First-principles data

When Si2H6 decomposition (Si2H6* → 2 SiH3*) on Si-terminated Mo3Si(110) predosed with 3.0 CO per nm² (simulation cell of 1.35 nm² in the surface plane) is calculated with harmonic transition-state theory on rev-vdW-DF2 (remark: this method missed its lab check on clean surfaces' barriers), the log10 of the backward rate constant in s⁻¹ (300 °C, per site at unit coverages) is 4.9 and the log10 of the reaction probability per collision from the gas (300 °C, if the layer doesn't block it) is 0.0. We ran harmonic transition-state theory on RPBE//rev-vdW-DF2 on the elementary step SiH3Cl* → SiH3* + Cl* on CoSi2(111) (Si termination) with 1,4-diisopropyl-1,4-diazabutadiene pre-adsorbed at 0.7 per nm² (1.49 nm² cell, iPr-dad: 1,4-diisopropyl-1,4-diazabutadiene) and found that its log10 of the backward rate constant in s⁻¹ (300 °C, per site at unit coverages) is -2.3 and its log10 of the reaction probability per collision from the gas (300 °C, if the layer doesn't block it) is -14.2. We ran harmonic transition-state theory on RPBE//rev-vdW-DF2 on the reaction CH3CH2I* → C2H5* + I* on Ru(0001) precovered with 4.9 C2H5 per nm² (1.02 nm² cell) (remark: the layer has a lower arrangement that the search missed; the program warned about an electronic state; the search may have missed a lower arrangement of the layer) and found that its log10 of the backward rate constant in s⁻¹ (300 °C, per site at unit coverages) is -0.4. When the reaction Rh(CF3C(O)CC(CF3)O)(CO)2* → Rh(CO)2* + CF3C(O)CC(CF3)O* on Rh(111) is calculated with harmonic transition-state theory on optB88-vdW//rev-vdW-DF2 (remark: the same calculation in rev-vdW-DF2 missed its lab check on barriers; a ligand is bound by another atom than usual; the saddle has no imaginary mode on a rigid slab; the barrier may be far too high, as the path may not begin at the reactant's lowest pose), the log10 of the backward rate constant in s⁻¹ (300 °C, per site at unit coverages) is 10.3.